First-principles data

At the PET-OMAD-S (machine-learned potential) level, LiZnP (F-43m) shows a vL (polycrystal) of 6.106 km/s, an aggregate shear-wave velocity VS of 3.792 km/s and an elastic Debye temperature θD of 502.4 K.

At the HSE06@PBE level, a (100) slab of LaSi2TaO8 (I-4m2) (10.3 Å film) shows a computed electronic band gap of 4.94 eV.

At the optB88-vdW level, Ag3Au3In2 (Pmm2) shows a V/N of 19.2 Å^3/atom.

At the GGA-PBE level, a (100) film of CoCuAl (about 7 Å thick, with In for the outermost Al) shows a mean density of states in a window of roughly ±0.2 eV centred on EF of 0.897 states/eV per atom, an electron spin polarization in an energy window around EF of -32.52 % and a maximum spin magnetic moment on a single atom of 1.354 Bohr magnetons.

According to rev-vdW-DF2, 3R-NbS2 (remark: doubtful: it includes the strain energy of another functional's geometry) has an E_form of -1.19 eV/atom. Experiment gives NbS2 (phase not stated) a formation enthalpy of -356 kJ/mol, or -1.23 eV/atom (298.15 K).

According to r²SCAN+rVV10, P_{Si} (site 4 of 6) in Si6Ge5Sn (P3m1) (1 in 18) (remark: doubtful: it includes the strain energy of another functional's geometry) has a substitution energy of -0.04 eV.

According to GGA-PBE, a (11-20) slab of HgCd4SSe4 (R3m) (6.4 Å film) (remark: doubtful: it includes the strain energy of another functional's geometry) has a surface formation energy of 0.27 J/m^2.

According to GGA-PBE, a (0001)-cut slab of Ti (about 9 Å thick, with Ta for the outermost Ti) has a mean density of states in a window of roughly ±0.2 eV centred on EF of 1.795 states/eV per atom.

According to r2SCAN meta-GGA, a (110) slab of B2 FeCo (Pm-3m) (8.0 Å film) has a magnetic moment per atom of 2.35 Bohr magnetons per atom.

At the GGA-PBE level, a (111) slab of fluorite-type Al2Pt (Fm-3m) (10.2 Å film) shows a mean density of states in a window of roughly ±0.2 eV centred on EF of 0.419 states/eV per atom.

At the GGA-PBEsol level, a (100) slab of Rh2Ru5 (C2/m) (4.4 Å film) shows a surface formation energy of 3.03 J/m^2.

According to r2SCAN meta-GGA, a (100) slab of rutile VO2 (4.5 Å film) has a surface formation energy of 0.92 J/m^2.